First-principles data

* TaNb3Co8 (R3m), -3% biaxial strain in the (0001) plane: DFT (PBEsol) a 4.558 Å, unit-cell edge length c 23.55 Å, ρ 10.95 g/cm^3, avg. NN distance r_NN 2.425 Å, shortest center-to-vertex distance in the Nb coordination polyhedron 2.679 Å, first-shell Nb bond distance (max.) 2.895 Å